Calculated properties

| formula | symmetry | system | measured | method | result |
|---|---|---|---|---|---|
| Ti3Hg | #221 | - | a = 4.165 Å (Cu3Au type, high-temperature form) | DFT-PBEsol | ρ_calc 8.429 g/cm³; mean NN distance 2.883 Å; unit-cell parameter a 4.078 Å; ⟨d⟩ from the Hg site to its 12 NNs 2.883 Å |
| Y2ScInN4 | I4/mmm | - | - | DFT-PBE | ρ_calc 5.997 g/cm³; mean NN distance 2.331 Å; unit-cell parameter a 4.768 Å; c-axis length 9.589 Å; ⟨d⟩ from the In site to its 6 NNs 2.441 Å |
| Al5P3As2 | #160 | - | - | DFT-PBEsol | ρ_calc 2.928 g/cm³; mean NN distance 2.386 Å; unit-cell parameter a 3.927 Å; c-axis length 48.11 Å; ⟨d⟩ from the Al site to its 4 NNs 2.405 Å |
| TiSn5N8 | #216 | - | - | DFT-PBEsol | ρ_calc 6.979 g/cm³; mean NN distance 2.066 Å; unit-cell parameter a 8.951 Å; ⟨d⟩ from the Ti site to its 4 NNs 1.979 Å |
| TaMoCo4 | #216 | - | - | DFT-PBEsol | ρ_calc 11.87 g/cm³; mean NN distance 2.464 Å; unit-cell parameter a 6.596 Å; ⟨d⟩ from the Ta site to its 16 NNs 2.765 Å |
| KLiTaNbS6 | #146 | - | - | DFT-PBEsol | ρ_calc 4.104 g/cm³; mean NN distance 2.419 Å; unit-cell parameter a 6.602 Å; c-axis length 16.47 Å; average distance from the S site to its first coordination shell 2.495 Å |
| ZrWSe5 | #107 | pressurized to 6 GPa | - | DFT-PBE | ρ_calc 6.220 g/cm³; mean NN distance 2.452 Å; minimum distance from Zr to its nearest neighbors 2.647 Å; maximum first-shell bond length around zirconium 2.689 Å; change in cell volume -37.95 % |
| Mn2PdNiSb2 | #189 | - | - | DFT-PBEsol | ρ_calc 8.640 g/cm³; mean NN distance 2.600 Å; unit-cell parameter a 6.670 Å; c-axis length 7.758 Å; ⟨d⟩ from the Pd site to its 12 NNs 2.888 Å |
| HfZrN2 | #12 | - | - | DFT-PBE | ρ_calc 10.38 g/cm³; mean NN distance 2.266 Å |
| Hf4NbC5 | R-3m | - | - | DFT-PBE | ρ_calc 11.70 g/cm³; mean NN distance 2.298 Å; unit-cell parameter a 3.264 Å; c-axis length 40.00 Å; ⟨d⟩ from the Hf site to its 6 NNs 2.318 Å |
| Be3MgO4 | Amm2 | - | - | DFT-PBE | ρ_calc 2.792 g/cm³; mean NN distance 1.669 Å; unit-cell parameter a 2.831 Å; lattice constant b 6.755 Å; c-axis length 7.174 Å; ⟨d⟩ from the Mg site to its 4 NNs 1.902 Å |
| La2PbSnS6 | #87 | - | - | DFT-PBE | ρ_calc 5.069 g/cm³; mean NN distance 2.630 Å; unit-cell parameter a 7.129 Å; c-axis length 10.26 Å; average distance from the S site to its first coordination shell 2.528 Å |